{"compound": "intermetallic Zr2Rh3Al", "space_group": "P6_3/mmc", "method": "r2SCAN", "modulus of rigidity [GPa]": 61.6, "elastic modulus (E) [GPa]": 166, "Poisson ratio": 0.35, "density [g/cm^3]": 8.80, "bulk modulus under hydrostatic loading [GPa]": 185, "universal anisotropic index": 3.0}